Q: What does DFT-r2SCAN give for substitutional Ga on the Si site at the Si-core vacancy-type Frank partial in hexagonal SiC (silicon carbide) in P6₃mc, hexagonal (4H polytype, b = 1/4[0001], ξ along ⟨11-20⟩, faulted (0001) plane, lowest-energy core among those searched, 12.3 Å line length per defect)?
A: The distance from Ga to its nearest atom (at the core, charge 0) is 1.98 Å, the Löwdin charge of Ga (at the core, charge 0) is 0.59 e, the distance of its best site from the core's centre (charge 0) is 2.4 Å and the excess Voronoi volume of its best site in the clean core (charge 0) is 13.7 %.